{"compound": "bare Co(0001)", "system": "ordered monolayer of the carboxylic acid C9H18O2 (R-COOH → RCOO* + ½ H2, R = octyl), 4.76 molecules per nm², 1 per cell", "method": "r²SCAN+rVV10 on rev-vdW-DF2 geometries", "remark": "not checked against measurements; uncertain by about 0.2 μB", "change in the ferromagnetic slab's spin magnetic moment on monolayer formation [μB per molecule]": 0.2}